Calculated properties

| Compound | Symmetry | Case | Theory | Result |
|---|---|---|---|---|
| tetragonal ordered AlAs0.5Sb0.5 | P-4m2 | P-4m2 ordering | HSE | theoretical bandgap 1.39 eV |
| tetragonal Y3Al2 intermetallic | P42/mnm | +1.2% [001] uniaxial strain | LDA | mean density of states in a window of roughly ±0.4 eV centred on E_F 1.162 states/eV per atom; E(ε) − E(0) 0.810 meV/atom; uniaxial stress (+ tensile, − compressive) 0.936 GPa |
| GeF2 | Pnma | -1.5% biaxial strain in the (001) plane | PBE0@PBE | theoretical bandgap 5.98 eV |
| hexagonal SiPb | P63/mmc | - | revPBE | mean density of states in a window of roughly ±0.2 eV centred on E_F 0.561 states/eV per atom |